Crystal; Space group; Case; Method; Remark; Result
non-crystalline In–Ga–Zn oxide with [In]:[Ga]:[Zn] = 4:2:3; -; "O atom (bonded to 2 In and 2 Zn; 3.68 Å from the defect) at an O vacancy (charge +2; the missing O was bonded to 1 In, 1 Ga and 1 Zn; nearest metals In at 2.3 Å, Zn at 2.7 Å, Zn at 2.7 Å, Ga at 3.2 Å and Ga at 3.4 Å)"; r²SCAN; "not checked against measurements; a learned potential made the glass; includes a lasting rearrangement of the glass; without the cell's charged background, about 0.2 eV higher per unit of positive charge; with the core hole its sign may differ"; "initial-state ΔBE(O 1s) vs. the O mean in the defect-free film -0.01 eV; O 1s binding energy shift in the initial-state approximation, relative to the same atom without the defect -0.06 eV"
Si(111) with H termination away from the reaction site; -; reaction AsH2C(CH3)3(g) → AsHC(CH3)3* + H* (dissociative adsorption) at two neighbouring top atoms (bare Si and bare Si), 1.15 nm² cell; rev-vdW-DF2//r2SCAN+rVV10; r2SCAN+rVV10 missed its lab check on barriers; "activation energy from the adsorbed state 0.05 eV; ΔE‡ measured from the infinitely separated reactants -1.22 eV; reverse barrier height E_b,rev 1.50 eV"
CH2CHCH2_ad on the CoAl(110) facet terminated by both Al and Co and already bearing AlCl at a surface density of 6.6 nm⁻²; -; 0.91 nm² cell; RPBE//rev-vdW-DF2; "the same calculation in rev-vdW-DF2 missed its lab check on clean surfaces; an adsorbed state may be short-lived"; "E_form using CH4 gas and H2 gas as references 4.77 eV; weakening of adsorption relative to the clean surface (positive if weaker) 1.68 eV"
H-doped Σ3 (111)[1-10] coherent twin grain boundary of fcc Al; -; interstitial, 2.89 solute atoms per nm²; r2SCAN + Landauer transport; "this method missed its lab check on pure metals' clean boundaries; the solute hardly binds there; the solute's site lies off the boundary plane; may not be converged"; "increase in resistance-area product over the clean boundary 0.086 fΩ m²; resistance–area product (RA) 0.222 fΩ m²; electron reflection coefficient R (mean) 23.7 %; Landauer conductance per unit cross-sectional area 1.067 ×10¹⁵ S/m²"
elementary step Ru(cyclo-CH2CHCHCHCHCH)(C6H6)* → Ru(C6H6)* + cyclo-CH2CHCHCHCHCH* on RuAl(110) (Al/Ru-terminated); -; -; r2SCAN+rVV10//rev-vdW-DF2; "the same calculation in rev-vdW-DF2 missed its lab check; an adsorbate's ring lies on the surface, and has nearly left its metal; the slab's lower magnetic state isn't used"; energy barrier for the surface reaction from the adsorbed initial state 0.60 eV
sinoite (disilicon dinitride oxide); -; substitutional Sr on the Si site; DD-RSH-CAM; -; "closest strontium–oxygen distance, charge state +1 2.23 Å; off-center displacement of Sr (charge state +1) 2.59 Å; closest strontium–oxygen distance, charge state 0 2.19 Å; off-center displacement of Sr (charge state 0) 2.09 Å"
beta-silicon nitride; -; complex of substitutional Al on the Si site and substitutional Al on the Si site, charge -1, spin 1/2, about Cs symmetry, nucleus: N with 3 Si at 1.74 to 1.75 Å, 2.84 Å from the atom with the most spin, mean of 2 alike; HSE; -; "¹⁴N isotropic hyperfine coupling constant 5.86 MHz; ¹⁴N dipolar HFCC A_dip (A∥ = A_iso + 2A_dip) 4.51 MHz; C_Q(¹⁴N) -1.59 MHz; η_EFG 0.04; ∫(ρ↑ − ρ↓) dV over the atom's Voronoi cell 0.077 electrons; spin-up minus spin-down s occupation in the atom's PAW sphere 0.003 electrons"
wurtzite GaN; P63mc; Sn on Ga's site next to a vacancy of Ga, in its lowest form at each charge; DD-r2SCAN; not checked against measurements; "lowest principal elastic dipole moment at charge -2 and E_F = E_v (positive sign: defect expands the lattice) 9.7 eV; second-largest principal value of the elastic dipole tensor P_ij at q = -2 with the Fermi level at the valence band edge (positive sign for expansion) 11.6 eV; P_1 in the -2 charge state for E_F = E_v (elastic dipole principal values ordered P_1 ≥ P_2 ≥ P_3, positive for dilatation of the crystal) 12.9 eV"
amorphous HfO2 with 6.7 F per nm²; -; ligand transfer F* + SiCl(CH3)3 → Cl* + SiF(CH3)3, which hands Cl to a top Hf atom (originally bonded to 5 F and 1 O), 1.19 nm² cell; RPBE//r2SCAN+rVV10; "r2SCAN+rVV10 missed its lab check on barriers; one patch of a glass that a learned potential made; the barrier may be largely the molecule's release from another site; the surface is metastable, as it has a lower form"; "activation energy from the adsorbed state 0.96 eV; relative energy of the transition state, with the separated reactants as zero 1.01 eV; reverse barrier height referenced to the adsorbed products 0.81 eV"
pseudomorphic Ag on bare cubic TaN(100); -; -; r2SCAN+rVV10; "this method missed its lab check on wetting; includes a change of the substrate itself; a soft, vacancy-free slab, unlike the real crystal"; incremental formation energy per atom of layer 3 vs. unstrained bulk metal -0.05 eV
alpha-Al2O3; R-3c; interstitial Ta, charge +1, spin 1, about S6 symmetry; PBEsol on HSE06 geometries; -; "sum of Al atomic spin populations 0.16 electrons; sum of O atomic spin populations 0.60 electrons; sum of Ta atomic spin populations 1.24 electrons"
zinc-blende silicon carbide; -; substitutional W on the Si site, 3C polytype, charge +1, spin 1/2, about D2d symmetry, nucleus: Si with 4 C at 1.88 to 1.89 Å, 4.36 Å from the atom with the most spin, mean of 4 alike; DD-PBE0 on HSE06 geometries; -; ∫(ρ↑ − ρ↓) dV over the atom's Voronoi cell 0.001 electrons
non-crystalline In–Ga–Zn oxide with [In]:[Ga]:[Zn] = 1:3:6; -; "O atom (bonded to 1 Ga and 2 Zn; 3.17 Å from the defect) at interstitial H (charge -1; as H on metal; nearest metals Zn at 1.6 Å, Zn at 1.9 Å, Zn at 2.7 Å, Ga at 2.9 Å and Zn at 3.3 Å)"; r²SCAN; "such values missed their lab check; a learned potential made the glass; usually not the lowest form at this charge; includes a lasting rearrangement of the glass"; "¹⁷O quadrupole coupling C_Q (eQV_zz/h) 5.32 MHz; quadrupolar asymmetry 0.26"
molybdenum mononitride; Pnma; O_i migration, at rest O takes a site of N and pushes that atom out, in the fastest direction, along [010], under 1 bar of O2, as if the solution stayed dilute and no compound formed; r2SCAN + harmonic transition-state theory; "not checked against measurements; the defect's cell may have distorted, which slightly raises its energy; the lowest interstitial has a host atom off its site, which may take a high barrier to reach; in the undisturbed crystal it would dissolve less, bind to vacancies much more strongly and perhaps move faster; the small cell strains the saddle, raising its energy; one saddle of the network is mostly a move of host atoms, with an assumed prefactor; one hop wasn't confirmed by a DFT saddle, so a barrier may be higher; a lower path may have been missed; reaching this path from the most stable site may cost more"; "log₁₀ of the permeability Φ (atoms m⁻¹ s⁻¹) at 100 °C -29.2; log₁₀ of the permeability Φ (atoms m⁻¹ s⁻¹) at 400 °C -8.4; log₁₀ of the permeability Φ (atoms m⁻¹ s⁻¹) at 800 °C 1.3"
amorphous GaZnO_x (Ga/Zn = 5/1); -; "Ga atom (neighbours O at 1.83, 1.94, 1.94, 1.95 and 2.07 Å; nearest metal Ga at 3.16 Å; 5.96 Å from the defect) at an O vacancy holding one H (charge 0; as H on metal; the missing O was bonded to 3 Ga; nearest metals Ga at 1.5 Å, Ga at 2.9 Å, Ga at 3.1 Å, Ga at 3.2 Å and Ga at 3.3 Å)"; LAK on r2SCAN geometries; "a learned potential made the glass; this form is never the stable one in HSE06"; "s-like net spin within the atom's PAW radius 0.004 electrons; α minus β p-electron population in the atom's PAW sphere 0.004 electrons; l = 2 spin population in the atom's PAW augmentation sphere 0.002 electrons"
dimolybdenum carbide; Pbcn; S at an interstitial site, most stable site, S takes a site of C and pushes that atom out, S next to 6 Mo, host C displaced off the lattice sites; r²SCAN; -; "net Bader charge of sulfur -1.17 e; Bader atomic volume of sulfur 13.9 Å3"
RhH(PF3)4* → Rh(PF3)4* + H* on Rh(111) precovered with 5.7 CO/nm²; -; 1.57 nm² cell; harmonic transition-state theory on r2SCAN+rVV10//rev-vdW-DF2; "the same calculation in rev-vdW-DF2 missed its lab check on clean surfaces' barriers; any barrier to entering the layer is left out; the slab's lower magnetic state isn't used; may be too fast, as any rise to the separated fragments isn't counted"; log10 of the reactive uptake coefficient at 300 °C, excluding site blocking by the layer 0.0
a shorted capacitor of wurtzite ZnO (0001) between O-ended IrO2(101) electrodes; -; 8 cation planes thick, rutile IrO2 strained to fit the film, abrupt single-domain model, planes counted from the interface that the polarization points away from; r2SCAN+rVV10; not checked against measurements; "Fermi-level density of states of cation layer 7 0.0067 per eV per cation; Fermi-level density of states of cation layer 8 0.058 per eV per cation"
gaseous styrene; -; -; binary-encounter-Bethe (BEB) theory on G0W0 levels//ωB97X-D3(BJ); not checked against measurements; "Maxwell-averaged electron ionisation rate coefficient ⟨σv⟩ at T_e = 2 eV 6.8e-16 m³/s; Maxwell-averaged electron ionisation rate coefficient ⟨σv⟩ at T_e = 3 eV 4.8e-15 m³/s; Maxwell-averaged electron ionisation rate coefficient ⟨σv⟩ at T_e = 5 eV 2.8e-14 m³/s; Maxwell-averaged electron ionisation rate coefficient ⟨σv⟩ at T_e = 10 eV 1.4e-13 m³/s"
bixbyite indium(III) oxide; Ia-3; substitutional B on the O site, charge +5, B relaxed off the site, like an interstitial beside a vacancy, no free-carrier scattering, 1e20 defects/cm³; HSE06 (partly with r2SCAN force constants) + T-matrix and Boltzmann transport; the same calculation in r2SCAN missed its lab check on dopants that give free carriers; LTC at 300 K with the defect modelled solely by its mass difference ΔM 12.8 W/mK
iodine-doped cubic-phase ZnS (F-43m) (I on 3.12% of S sites, 8.0×10²⁰ I atoms per cm³); -; periodic array of neutral dopants, at the undoped r2SCAN lattice, no spin-orbit coupling; HSE06 on r2SCAN geometries; "this method missed its lab check; the sampled k-points may miss some valleys"; "optical band gap widening (undoped host, same electron concentration, jellium background) 1.065 eV; electron effective mass from the plasma frequency (undoped host in jellium, same n) 0.419 m_0; unscreened Drude plasma energy with the dopants replaced by jellium at the same free-electron density 1.62 eV"
H interstitial in amorphous In-Ga-Zn-O (In:Ga:Zn = 2:2:1); -; mean over samples; HISS + transition-state theory with r2SCAN prefactors; "a learned potential made the glass; the activation energy is too high, to judge by measurements"; "lg(D / cm² s⁻¹) at 100 °C, Fermi level at E_C, with trapping at charge -1 -19.4; lg(D / cm² s⁻¹) at 200 °C, Fermi level at E_C, with trapping at charge -1 -15.6; lg(D / cm² s⁻¹) at 300 °C, Fermi level at E_C, with trapping at charge -1 -13.1; lg(D / cm² s⁻¹) at 400 °C, Fermi level at E_C, with trapping at charge -1 -11.3"
initially clean TiN(100) after adsorption of 11.2 S atoms per nm²; -; reaction H2S(g) → S(surface) + H2(g), 0.71 nm² cell; r2SCAN+rVV10; "not checked against measurements; a rebuilt layer, which a real surface needn't reach"; mean energy of reaction for building up this coverage from zero -0.43 eV
second transition state in the aqueous cleavage of the Si-Si bond of SiH(OSiH3)(SiH3)-SiH3 (a cluster model of silicon's native oxide) by NH2O⁻; -; "3 further explicit waters, etchant at 1 mol/L, associative path; at this point: Si-Si breaks"; ωB97M-V/SMD//B3LYP-D4; -; "WBI(Si–Si_leaving) 0.20; IAO charge on the central Si atom 1.11 e; q_IAO(leaving Si) -0.18 e"
H_i defect in amorphous Sn-Zn oxide, cation ratio Sn:Zn = 1:2; -; -; HSE; "a learned potential made the glass; not checked against measurements; the RPA puts such levels lower in energy; some of its traps are shallow in r2SCAN, and may ionise in a larger cell"; "standard deviation of the (+1/-1) charge transition level over sites 0.25 eV; spread (1σ) of the +1/-1 defect transition level over sites, once any downhill hop has occurred in each charge state 0.24 eV; σ[ε(+1/-1)] over sites (q = -1: hydride only) 0.26 eV"
amorphous InZnO_x (In/Zn = 2/1); -; "Zn atom (bonded to 4 O; 2.48 Å from the defect) at interstitial H (charge +1; as a hydroxyl; nearest metals Zn at 2.5 Å, In at 2.6 Å, In at 2.6 Å, Zn at 2.7 Å and In at 2.8 Å)"; r²SCAN; "such values missed their lab check; a learned potential made the glass"; "nuclear quadrupole coupling constant C_Q of ⁶⁷Zn 23.3 MHz; quadrupolar asymmetry 0.24"
bare Cu(100); -; "surface Cu atom (bonded to 8 Cu, and to 2 O of the adsorbate; level with the adsorbate-free surface's top heavy atom) beside reacted H2O2 (split into 2 × OH (on Cu)), coverage 0.99 per nm²"; r2SCAN on r2SCAN+rVV10 geometries; other products may be lower; "Cu Bader charge (ground state) 0.32 e; final-state Bader charge of Cu, including the core-hole charge 0.82 e"
gaseous SeI; -; name: selenium monoiodide; binary-encounter-Bethe (BEB) theory on G0W0 levels//ωB97X-D3(BJ); not checked against measurements; "Maxwell-averaged electron ionisation rate coefficient ⟨σv⟩ at T_e = 2 eV 6.3e-16 m³/s; Maxwell-averaged electron ionisation rate coefficient ⟨σv⟩ at T_e = 3 eV 4.2e-15 m³/s; Maxwell-averaged electron ionisation rate coefficient ⟨σv⟩ at T_e = 5 eV 2.2e-14 m³/s; Maxwell-averaged electron ionisation rate coefficient ⟨σv⟩ at T_e = 10 eV 9.4e-14 m³/s"
hydroxylated α-cristobalite SiO2(101) (single silanols, 4.9 OH/nm²); -; "reaction O-AlEt2* + H2 → O-AlHEt* + C2H6 (co-reactant's ligand exchange; following O-H* + AlEt3 → O-AlEt2* + C2H6; the grafted Al is bonded to one O and one OH of the surface), 1.63 nm² cell"; HSE06-D3(BJ)//r2SCAN+rVV10; r2SCAN+rVV10 missed its lab check on barriers; "activation energy from the adsorbed state 1.58 eV; energy of the activated complex with the isolated reactants taken as zero 1.49 eV; reverse activation barrier E_a,r with respect to the adsorbed products 1.45 eV"
H-decorated N_Si near the (001) Si–Si4O5N2 interface; -; 2.1 Å into the Si from interface 1; HSE; "one site in one model; the passivant doesn't stay bonded at the defect"; "net magnetic moment (spin only) in charge state +1 1 μ_B; largest atomic Hirshfeld spin population, on Si, charge state +1 0.48 μ_B"
post-reaction complex of the ligand exchange TiHBr3 + SiH4 → TiH2Br2 + SiH3Br in the gas phase; -; singlet; ωB97X-D3(BJ); -; "entropy change from the isolated reactants at 298 K and 1 bar -122.6 J/(mol K); Hirshfeld fragment charge (first reactant) -0.10 e"
aqueous oxidation of the Si-As bond of SiH2(OH)-AsH2 (a cluster model of arsenic-doped silicon) by H2O2 with HCl; -; 3 further explicit waters, etchant at 1 mol/L, its parts already together, an alternative to the lowest path found, multistep oxidation; LC-ωPBE-D3(BJ)/SMD//B3LYP-D4; this method missed its lab check; overall free-energy barrier ΔG‡ (25 °C, largest climb from the reactants or any earlier minimum) 104.9 kJ/mol